Computed values

Hf2PdH2 (space group I4/mmm), neutral point defect V_H, 25-atom cell, μi = μi(pure element) | r2SCAN+D3(BJ)+SOC (remark: doubtful: it includes the strain energy of another functional's geometry) | defect formation enthalpy ΔHf: 0.77 eV
LaRhPd2Al4 (space group R-3m), neutral La vacancy, 32-atom cell, from the pure elements | SG4 (remark: doubtful: it includes the strain energy of another functional's geometry) | defect formation enthalpy ΔHf: 3.79 eV